{"formula": "bare NiSi(010), in the setting Pnma, whose b is the shortest axis", "case": "I atom (bonded to Ti, and to 2 Ni of the surface) of intact adsorbed TiI4, coverage 0.89 per nm²", "xc": "RPBE ΔSCF on r²SCAN+rVV10 geometries", "remark": "not checked against measurements; the thin slab distorts; the surface is metastable, as it has a lower form; partly dissociated, with a bond stretched by over 18%; at best metastable, as a reacted form is lower", "core-level I 3d5/2 binding-energy shift (relative to I bonded to Ti in gaseous titanium tetraiodide, after adding the adsorbate-free surface's work function) [eV]": -1.97}